Compound, Space group, Case, experiment, Functional, Remark, Result
β-AlGaO3, -, "neutral oxygen monovacancy (next to 1 Al and 3 Ga), 30-atom cell, from the pure elements", -, SevenNet-l3i5+D3(BJ) (machine-learned potential), -, formation energy 6.44 eV
lead metastannate (PbSnO3), "Cmcm, orthorhombic", "(110) surface plane, 9.3 Å film", -, PET-OMat-S (machine-learned potential), -, specific surface energy 0.67 J m-2
(010)-oriented GaIn2P2As surface, "Imm2, orthorhombic", 18.4 Å film, -, PBE, doubtful: it includes the strain energy of another functional's geometry, specific surface energy 0.62 J m-2
ordered HgSe0.4Te0.6, "R3m, rhombohedral", -, -, PET-MAD-S 1.6 (machine-learned potential), -, volume per atom 33.2 Å³ per atom
Cd3Hg2S4Se, Cm, "neutral Se-on-S antisite (site 3 of 4), 30-atom cell", -, PBE, -, average outward displacement of the defect's nearest neighbors 0.086 angstrom; largest displacement of a host atom 0.121 angstrom
(100)-oriented ordered W0.5Mo0.5Si2 surface, "Cmmm, orthorhombic", 4.5 Å film, -, r2SCAN, -, DOS near EF (about ±0.2 eV) 0.645 states/eV per atom
Co4MgCaO8, "Amm2, orthorhombic", -, -, r²SCAN+rVV10, doubtful, hole effective mass mh* harmonically averaged over directions 6.840 m0
δ′-Ti2N, I41/amd, "neutral N vacancy, 30-atom cell, Ti-rich", -, MACE-MPA-0 (machine-learned potential), -, formation energy 0.26 eV
zirconium silicon selenide (ZrSiSe), "P4/nmm, tetragonal", "(100) surface plane, 12.6 Å film", -, PBEsol, -, work function Φ 4.57 eV
(100)-oriented VTa5C6 surface, "C2/m, monoclinic", 19.8 Å film, -, LDA, -, work function Φ 3.97 eV
ScInO3, R3c, -, -, PBEsol, -, volume per atom 12.1 Å³ per atom
(001)-oriented bcc indium surface, -, 9.3 Å film, "In (I4/mmm): mean surface energy = 0.674 J/m² (high temperature, near melting point)", PBEsol, -, specific surface energy 0.52 J m-2
Nb2TaN3, "P-6m2, hexagonal", "neutral niobium monovacancy, 24-atom cell, from the pure elements", -, PBE, -, formation energy 3.71 eV
NbMo3Se8, Pmm2, -, -, GFN1-xTB (tight binding), doubtful: it relaxed to a cell whose proportions differ from the given one's by over 8%, DOS near EF (about ±0.4 eV) 0.380 states/eV per atom
Mg2SiGeAs4, "I-4, tetragonal", -, -, PBEsol, -, bulk modulus K 60 GPa
orthorhombic SiP, Cmc21, "sheet, 1 layer", -, LAK, doubtful, electron effective mass 0.27 m0
(100)-oriented Te2Se surface, "C2, monoclinic", 10.8 Å film, -, LDA+SOC, -, calculated VBM–CBM gap 0.49 eV
ZrSSe, "P-6m2, hexagonal", "neutral selenium monovacancy, 24-atom cell", -, LDA, -, DOS near EF (about ±0.4 eV) 0.411 states/eV per atom
tungsten disilicide (WSi2), -, "thin (101)-oriented layer, about 9 Å thick, with Ge for the outermost Si", -, r2SCAN, -, calculated VBM–CBM gap 0.00 eV
ZnAl2O4 spinel, Fd-3m, "neutral H interstitial, 28-atom cell", -, PBEsol, doubtful, maximum spin magnetic moment on a single atom 0.403 μB
lithium hexafluorotitanate (Li2TiF6), "P4_2/mnm, tetragonal", "(001) surface plane, 9.1 Å film", -, r2SCAN, -, specific surface energy 0.31 J m-2
η-Hf3N2, "R-3m, rhombohedral", -, -, PBEsol, -, DOS near EF (about ±0.4 eV) 0.397 states/eV per atom
silicon carbide (SiC), "Imm2, orthorhombic", "neutral copper interstitial, 30-atom cell", -, revPBE+D3, -, calculated gap between the highest occupied and lowest unoccupied levels 0.000 eV
Mg2CdZn3O6, R3, "neutral Mg vacancy (site 2 of 2), 24-atom cell", -, PBEsol, -, average outward displacement of the defect's nearest neighbors 0.197 angstrom; largest displacement of a host atom 0.217 angstrom